{"formula": "orthorhombic Ti5Ag", "sg": "No. 65", "xc": "GGA-PBEsol", "remark": "doubtful", "resistivity ρ at 300 K [micro-ohm cm]": 84.5}
{"formula": "trigonal NbTa2Mo6", "sg": "No. 162", "xc": "GGA-PBEsol", "resistivity ρ at 300 K [micro-ohm cm]": 4.6}